| crystal | space group | system | method | remark | result | measured |
|---|---|---|---|---|---|---|
| gas-phase dissociation aniline⁺ → Ph + NH2⁺ | - | - | ωB97M-V//ωB97X-D3(BJ) | not checked against measurements | dissociation energy at 0 K 8.01 eV | - |
| atomic Ir adsorbed on Ir(111) precovered with 2.9 I per nm² | - | 1.03 nm² cell | rev-vdW-DF2 | - | net Bader charge on the adsorbate -0.08 e; work function change on adsorption 0.25 eV; highest harmonic wavenumber of the adsorbate 137 cm-1 | - |
| H$_{3}$O⁺-promoted hydrolysis of the Si–N bond of the Si3N4 model cluster Si(NH$_{2}$)(OH)$_{2}$-NH$_{2}$ in water | - | 3 additional explicit water molecules, 1 M etchant, associative mechanism | ωB97M-V/SMD//B3LYP-D4 | this method missed its lab check; ωB97M-V's Si-N barriers are far below those from measured etch rates | gas-phase electronic part of the Gibbs energy barrier at 25 °C 17.3 kJ/mol; continuum solvation part of the Gibbs energy barrier at 25 °C 26.8 kJ/mol; zero-point part of the Gibbs energy barrier at 25 °C -12.2 kJ/mol; thermal enthalpy part of the Gibbs energy barrier at 25 °C 2.3 kJ/mol; entropic (-TΔS) part of the Gibbs energy barrier at 25 °C -5.0 kJ/mol | - |
| second transition state in the aqueous cleavage of the Si-O bond of SiH-O at a corner of the cage Si4O6, whose other corners bear H (a cluster model of hydrogen silsesquioxane) by acid hydrolysis with H3O⁺ | - | 3 further explicit waters, etchant at 1 mol/L, associative path; at this point: Si-O breaks and 2 H transfers | ωB97M-V/SMD//B3LYP-D4 | - | Si-O Wiberg bond order (bond to the leaving group) 0.40; intrinsic atomic orbital charge on the central Si 1.60 e; intrinsic atomic orbital charge on the leaving O -0.91 e | - |
| H adatom on free-standing penta-PdSe$_{2}$ monolayer | - | - | dielectric-dependent range-separated hybrid r²SCAN | such values missed their lab check | transition level above valence band (+1/0) 0.96 eV; transition level below conduction band (+1/0) 1.84 eV; transition level relative to the vacuum level (+1/0) -5.34 eV; transition level above valence band (0/-1) 1.72 eV; transition level below conduction band (0/-1) 1.09 eV; transition level relative to the vacuum level (0/-1) -4.58 eV | - |
| α-cristobalite SiO$_{2}$(101) with 4.9 Q3 silanols (single Si-OH) per nm² | - | reaction O-SiMe3* + Hf(NEtMe)4 → O-Hf(NEtMe)3* + SiMe3(NEtMe) (inhibitor's displacement; following O-H* + SiMe3(NMe2) → O-SiMe3* + HNMe2; the grafted Si is bonded to one O of the surface), in-plane supercell area 1.63 nm² | rev-vdW-DF2//r²SCAN+rVV10 | not checked against measurements; a higher saddle may lie on the way | activation barrier (from the adsorbed state) 2.41 eV; transition-state energy (relative to the separated reactants) 1.42 eV | - |
| the reaction MoO2* → MoO* + O* on Mo(111) | - | - | r²SCAN+rVV10//rev-vdW-DF2 | the same calculation in rev-vdW-DF2 missed its lab check | activation barrier from the adsorbed reactant 1.25 eV | - |
| rhombohedral CoO | R3m, #160 | - | optB88-vdW//rev-vdW-DF2 | not checked against measurements; has imaginary modes; open d shells are described poorly without a U | energy of formation -0.91 eV/atom | CoO (Fm-3m): formation enthalpy -237.9 kJ/mol |
| Rh2Si | Pnma | 0.2 at.% excess Rh | r²SCAN + transition-state theory with r²SCAN vibrations | this method missed its lab check on diffusion in compounds; a lower path may exist | Arrhenius activation energy at 300 °C of the net-transport (not tracer) diffusivity of Si (along b) 2.97 eV; log10 of the net-transport (not tracer) diffusivity of Si in cm²/s at 100 °C (along b) -43.7; log10 of the net-transport (not tracer) diffusivity of Si in cm²/s at 300 °C (along b) -30.0; log10 of the net-transport (not tracer) diffusivity of Si in cm²/s at 400 °C (along b) -26.1; prefactor of the net-transport (not tracer) diffusivity of Si (along b) 0.0001 cm²/s; activation volume of the net-transport (not tracer) diffusivity of Si (along b) 0.90 atomic volumes | - |
| Σ11 (77-1)/(-5-57)[1-10] asymmetric tilt grain boundary in diamond-cubic C | - | - | DFT-r2SCAN | not checked against measurements; a lower structure may exist | grain boundary energy 3.409 J/m²; excess volume per area 0.12 Å | - |
| B19 WIr | Pmma, #51 | relaxed using the r2SCAN functional, b the shortest axis and c the longest | r²SCAN+SOC + Boltzmann transport with a constant mean free path | the same calculation in r2SCAN missed its lab check | apparent carrier density from the size of the mean Hall coefficient at 295 K 4.55 ×10²² cm⁻³; Hall mobility at 295 K per nm of mean free path 1.62 cm²/(V s) | - |
| orthorhombic TiSi$_{2}$ | Cmcm, #63 | Si interstitial | r²SCAN + transition-state theory with r²SCAN vibrations | this method missed its lab check on diffusion in compounds | log10 of the defect's own diffusion coefficient in cm²/s at 300 °C (along c) -10.4 | - |
| the aqueous cleavage of the Si-N bond of Si(OH)3-NHSiH3 (a cluster model of silicon nitride) by OH⁻ with N(CH3)4⁺ | - | 3 further explicit waters, etchant at 1 mol/L, its parts already together, associative path | ωB97M-V/SMD//B3LYP-D4 | this method missed its lab check; in ωB97M-V/SMD it lies below a neighboring minimum, so is no barrier from that side | Gibbs energy of the third transition state relative to the separated reactants (Si-N breaks and H transfer, 25 °C) 24.4 kJ/mol | - |
| tetragonal (P42/nmc) ZrO2 with N on 3.12% of the anion sites and F on 3.12% of the anion sites | - | fully relaxed Zr$_{32}$O$_{60}$N$_{2}$F$_{2}$ supercell | DFT-PBEsol | not checked against measurements | mean optical permittivity 5.61 | - |
| InGaZnO$_{4}$ (amorphous, quench rate = 270 K/ps) | - | In atom (neighbours O at 2.04, 2.08, 2.09, 2.12 and 2.21 Å; nearest metal Zn at 2.92 Å; 3.35 Å from the defect) at interstitial H (charge 0; as H on metal; nearest metals Zn at 1.7 Å, Ga at 2.4 Å, Zn at 2.5 Å, Ga at 2.8 Å and In at 3.0 Å) | DFT-r2SCAN | a learned potential made the glass; the structure isn't a minimum in HSE06; this method's Ga and In couplings were 30 to 70% too small in two measured radicals; the isotropic part lacks core polarization; this form is never the stable one in HSE06 | isotropic ¹¹⁵In hyperfine coupling -49.8 MHz; principal ¹¹⁵In hyperfine value (smallest in size) -47.4 MHz; principal ¹¹⁵In hyperfine value (middle in size) -50.4 MHz; principal ¹¹⁵In hyperfine value (largest in size) -51.7 MHz | - |
| isolated Cu adatom on W(110) with 25% Ti in the top layer | - | - | r²SCAN+rVV10 | not checked against measurements; the added element's arrangement is assumed | hopping diffusion barrier in the easiest direction 0.540 eV | - |
| Al-terminated θ-CuAl2(001) with a flat, clean surface | - | 1×1 surface unit cell | r²SCAN + Boltzmann transport | this method missed its lab check on pure metals | diffuseness 1 - p of electron scattering (share of drift momentum lost, 0 if specular) 0.180; added resistivity times thickness per surface of a thick film 3.58 μΩ cm nm; diffuseness 1 - p of electron scattering (share of drift momentum lost, 0 if specular) (before relaxation) 0.180; added resistivity times thickness per surface of a thick film (if it were fully diffuse) 19.90 μΩ cm nm | - |
| HNMe2 adsorbed on hydroxylated α-Al2O3(0001), with 15.3 bridging OH per nm² | - | coverage 0.73 × 10¹⁴ cm⁻², molecular state | HSE06-D3//r²SCAN+rVV10 | not checked against measurements | adsorption energy (negative if bound) -0.65 eV | - |
| polar Pca2₁ phase of Hf$_{0.5}$Zr$_{0.5}$O$_{2}$ with 6.25 cat.% La and compensating vacancies on 1.56% of O sites | - | (111) layer biaxially strained by 0%, one Hf$_{15}$Zr$_{15}$La$_{2}$O$_{63}$ quasirandom cell, no configurational averaging | DFT-r2SCAN | not checked against measurements | computed band gap (counting any defect levels) 3.98 eV | - |
| bare Cu(111) | - | reaction C6H6 → C6H5* + H* (by C-H scission), 0.88 nm² cell | optB88-vdW//r²SCAN+rVV10 | not checked against measurements | reaction energy (from the separated reactants to the adsorbed products) 0.46 eV | - |
| amorphous In-Ga-Zn oxide (In:Ga:Zn = 1:1:4) | - | In atom (bonded to 5 O; to 6 O without the defect; 3.54 Å from the defect) at an O vacancy (charge 0; the missing O was bonded to 4 Zn; nearest metals Zn at 1.5 Å, Zn at 1.8 Å, Zn at 1.9 Å, Zn at 3.2 Å and Zn at 3.3 Å) | DFT-r2SCAN | not checked against measurements; a learned potential made the glass; with the core hole its sign may differ | initial-state In 1s binding-energy shift (relative to its element's mean in the defect-free film) 0.24 eV; initial-state In 1s binding-energy shift (relative to the same atom without the defect) -0.03 eV | - |
| reaction 5 MoO2Br2(g) + 4 Si2Cl6(g) + 17 H2(g) → Mo5Si3(s) + 5 SiBr2Cl2(g) + 14 HCl(g) + 10 H2O(g) | - | - | r²SCAN+rVV10//rev-vdW-DF2 | this method missed its lab check, putting depositions too far uphill | electronic reaction energy 2.07 eV; reaction free energy with each gas at 1 bar (200 °C) 0.90 eV; reaction free energy with each gas at 1 bar (300 °C) 0.30 eV; reaction free energy with each gas at 1 bar (400 °C) -0.25 eV | - |
| (10$\bar{1}$4)-oriented NiCl$_{2}$ surface | - | reaction Ni(PEt3)* + 2 Cl* → Ni vacancy + NiCl2(PEt3)(g) at a top Ni atom (originally bonded to 5 Cl), 1.44 nm² slab cell | HSE06-D3(BJ)//r²SCAN+rVV10 | not checked against measurements; a structure isn't fully relaxed; another spin state is close in energy | desorption energy of the etch product 3.57 eV | - |
| gas-phase reaction [ZnI2]2 → 2 ZnI2 | - | - | ωB97M-V//PBE0-D3(BJ) | not checked against measurements | dissociation enthalpy at 298 K 75.4 kJ/mol; Gibbs energy of reaction at 298 K and 1 bar 34 kJ/mol; Gibbs energy of reaction at 500 K and 1 bar 4 kJ/mol; Gibbs energy of reaction at 700 K and 1 bar -26 kJ/mol | - |
| gas-phase RhCl3 + AlI3 ligand-exchange product complex before dissociation into RhCl2I and AlClI2 | - | singlet state | ωB97X-D3(BJ) | - | total Hirshfeld charge on the first reactant's atoms -0.18 e | - |
| cubic MgIn$_{3}$ | Pm$\bar{3}$m, #221 | - | RPBE | not checked against measurements | squared Drude plasma energy 68.8 eV² | - |
| atomic F adsorbed on 4H-SiC(000-1), with one H on each top C atom | - | surface coverage 1.02 /nm² | rev-vdW-DF2//r²SCAN+rVV10 | not checked against measurements; a bond of the surface opens | adsorption energy (negative if bound) -2.99 eV; adsorption energy (against half a free F2 molecule) -1.81 eV | - |
| the gas-phase dissociative ionization e⁻ + TiHF3 → TiHF2 + F⁺ + 2 e⁻ | - | - | r²SCAN-D4//ωB97X-D3(BJ) | not checked against measurements | thermochemical threshold energy at 0 K 23.74 eV | - |
| Si2Cl6 adsorbed on bare Ta(110) | - | coverage 0.81 per nm², reacted: split into SiCl (on Ta), 5 × Cl (on Ta) and Si (on Ta), 1 Si-Si and 5 Si-Cl bonds opened | vdW-DF2 | the same calculation in r2SCAN+rVV10 missed its lab check; other products may be lower | reactive adsorption energy from the gas (negative if exothermic) -8.30 eV | - |
| nitrogen incorporated in place of oxygen in an amorphous oxide of In, Ga and Zn in the atomic ratio 2:1:1 | - | O site with d(O–Zn) = 1.98 Å and d(O–In) = 2.07, 2.15, 2.28 Å in the defect-free cell | HSE06 (relaxed in HSE06) | a learned potential made the glass; not checked against measurements, and a related check on crystals missed; one site in one model | transition level below conduction band (+1/0) 0.16 eV; transition level below conduction band (0/-1) 1.09 eV; transition level above valence band (+1/-1) 1.71 eV; transition level above valence band (+1/0) 2.17 eV; transition level above valence band (0/-1) 1.24 eV | - |
| gallium zinc oxide (amorphous, 2 Ga per 1 Zn) | - | O atom (bonded to 3 Zn; to 1 Ga and 3 Zn without the defect; 2.40 Å from the defect) at an O vacancy (charge +2; the missing O was bonded to 2 Ga and 2 Zn; nearest metals Ga at 1.8 Å, Zn at 2.3 Å, Zn at 2.6 Å, Ga at 2.6 Å and Zn at 3.0 Å) | DFT-r2SCAN | not checked against measurements; a learned potential made the glass; includes a lasting rearrangement of the glass; without the cell's charged background, about 0.2 eV higher per unit of positive charge; with the core hole its sign may differ | initial-state O 1s binding-energy shift (relative to its element's mean in the defect-free film) -0.89 eV; initial-state O 1s binding-energy shift (relative to the same atom without the defect) -0.27 eV | - |
| hydroxylated monoclinic ZrO$_{2}$($\bar{1}$11) facet bearing 4.5 bridging OH groups per square nanometer | - | reaction O-H* + Ru(tmm)(CO)3 → O-Ru(CO)3(tmm·H)* (Ru(tmm)(CO)3 = tricarbonyl(trimethylenemethane)ruthenium) at a full inhibitor layer of butylphosphonic acid (bound by BuPO3H2 + OH* → PC4H10O3* + H2O; 4.5 per nm²), less one molecule per cell,, in-plane cell area 1.33 nm² | ωB97M-V//r²SCAN+rVV10 | not checked against measurements; a higher saddle may lie on the way; from a constrained structure, not a true saddle; the reference layer relaxed to a lower form; the true top may be higher | transition-state energy (relative to the separated reactants) 2.72 eV; activation barrier (from the adsorbed state) 3.38 eV; shift of the transition-state energy by the inhibitor (inhibited less uninhibited surface, each at its best site) 2.27 eV | - |